NiMg$_5$ [P4/mmm] by EAM (force field) (remark: doubtful: it relaxed to a cell whose proportions differ from the given one's by over 8%) -> shear modulus (Hill average) 19.76 GPa, Young's modulus (Hill average) 51.80 GPa, elastic constant C11 79.23 GPa, elastic constant C12 19.03 GPa, elastic constant C13 39.11 GPa, elastic constant C33 57.74 GPa
Co$_5$Ta [Cmmm] by MACE-MPA-0 (machine-learned potential) -> shear modulus (Hill average) 101.9 GPa, Young's modulus (Hill average) 262.6 GPa, Poisson's ratio (Hill average) 0.289, longitudinal speed of sound in a polycrystal 5.543 km/s, transverse speed of sound in a polycrystal 3.020 km/s, elastic Debye temperature 440.7 K
barium sulfide [P6$_3$/mmc] by PBEsol -> shear modulus (Hill average) 23.19 GPa, Young's modulus (Hill average) 59.36 GPa, elastic constant C11 67.29 GPa, elastic constant C12 33.97 GPa, elastic constant C13 25.77 GPa
Cu$_2$MgBa [R$\bar{3}$m] by PET-OMat-S (machine-learned potential) -> shear modulus (Hill average) 14.32 GPa, Young's modulus (Hill average) 38.06 GPa, elastic constant C11 69.71 GPa, elastic constant C12 39.87 GPa, elastic constant C13 18.89 GPa, elastic constant C33 50.96 GPa
VZrC [Cmmm] by PET-MAD-S 1.6 (machine-learned potential) -> shear modulus (Hill average) 87.86 GPa, Young's modulus (Hill average) 227.6 GPa, Poisson's ratio (Hill average) 0.295, longitudinal speed of sound in a polycrystal 7.032 km/s, transverse speed of sound in a polycrystal 3.789 km/s, elastic Debye temperature 523.2 K
Cr$_2$MnMo$_6$W$_3$ [Imm2] by MACE-MPA-0 (machine-learned potential) -> shear modulus (Hill average) 117.1 GPa, Young's modulus (Hill average) 311.5 GPa, highest zone-centre vibration of the computed cell 262.3 cm⁻¹, energy of mixing from WMo2Cr and WMo2Mn in the F-43m structure -6.930 meV/atom, Poisson's ratio (Hill average) 0.330, longitudinal speed of sound in a polycrystal 6.199 km/s
B2NP [R3m] by SevenNet-l3i5 (machine-learned potential) (remark: doubtful: it relaxed to a cell whose proportions differ from the given one's by over 8%) -> shear modulus (Hill average) 147.9 GPa, Young's modulus (Hill average) 375.9 GPa, elastic constant C11 405.0 GPa, elastic constant C12 147.5 GPa, elastic constant C13 169.8 GPa, elastic constant C33 784.1 GPa
Ba4Hg2BiAsSb2 [Pm] by PBEsol -> shear modulus (Hill average) 12.59 GPa, Young's modulus (Hill average) 33.47 GPa, highest zone-centre vibration of the computed cell 155.9 cm⁻¹, Poisson's ratio (Hill average) 0.329, longitudinal speed of sound in a polycrystal 2.659 km/s, transverse speed of sound in a polycrystal 1.343 km/s
W$_4$NbSc [F$\bar{4}$3m] by PET-OMAD-S (machine-learned potential) -> shear modulus (Hill average) 88.39 GPa, Young's modulus (Hill average) 233.4 GPa, elastic constant C11 317.4 GPa, elastic constant C12 166.4 GPa, elastic constant C44 98.24 GPa, Poisson's ratio (Hill average) 0.321
Hf2ScMn3Ge3 [Amm2] by PET-OMat-S (machine-learned potential) -> shear modulus (Hill average) 68.01 GPa, Young's modulus (Hill average) 171.1 GPa, highest zone-centre vibration of the computed cell 293.1 cm⁻¹, energy of mixing from ScMnGe and HfMnGe in the P-62m structure 0.929 meV/atom, Poisson's ratio (Hill average) 0.258, longitudinal speed of sound in a polycrystal 4.816 km/s
Ga$_2$MnS$_2$Se$_2$ [P1] by SevenNet-l3i5 (machine-learned potential) -> shear modulus (Hill average) 17.64 GPa, Young's modulus (Hill average) 45.82 GPa, Poisson's ratio (Hill average) 0.299, longitudinal speed of sound in a polycrystal 3.871 km/s, transverse speed of sound in a polycrystal 2.074 km/s, elastic Debye temperature 238.8 K
ordered Cs$_{0.25}$Rb$_{0.75}$NaSe$_{0.5}$Te$_{0.5}$ [I4mm] by PET-MAD-S 1.6 (machine-learned potential) -> shear modulus (Hill average) 10.42 GPa, Young's modulus (Hill average) 26.40 GPa, highest zone-centre vibration of the computed cell 209.7 cm⁻¹, energy of mixing from Rb2Na2SeTe and Cs2Na2SeTe in the P4mm structure 1.184 meV/atom, Poisson's ratio (Hill average) 0.267, longitudinal speed of sound in a polycrystal 3.028 km/s
CuBaAs [P$\bar{6}$m2] by PBEsol -> shear modulus (Hill average) 36.94 GPa, Young's modulus (Hill average) 91.70 GPa, elastic constant C11 122.4 GPa, elastic constant C12 39.64 GPa, elastic constant C13 28.66 GPa, elastic constant C33 98.01 GPa
Au$_2$PtCa [P4/mmm] by MACE-MPA-0 (machine-learned potential) -> shear modulus (Hill average) 29.23 GPa, Young's modulus (Hill average) 80.61 GPa, elastic constant C11 143.8 GPa, elastic constant C12 93.57 GPa, elastic constant C13 96.35 GPa, elastic constant C33 140.2 GPa
ordered TlGaSe$_{1.5}$Te$_{0.5}$ [R3m] by SevenNet-l3i5+D3(BJ) (machine-learned potential) -> shear modulus (Hill average) 9.04 GPa, Young's modulus (Hill average) 24.30 GPa, elastic constant C11 57.13 GPa, elastic constant C12 27.73 GPa, elastic constant C13 12.04 GPa, elastic constant C33 32.05 GPa
ZnMgAsI [R$\bar{3}$m] by PET-OMat-S+D3(BJ) (machine-learned potential) -> shear modulus (Hill average) 14.77 GPa, Young's modulus (Hill average) 37.88 GPa, elastic constant C11 83.43 GPa, elastic constant C12 27.54 GPa, elastic constant C13 8.28 GPa, elastic constant C33 35.80 GPa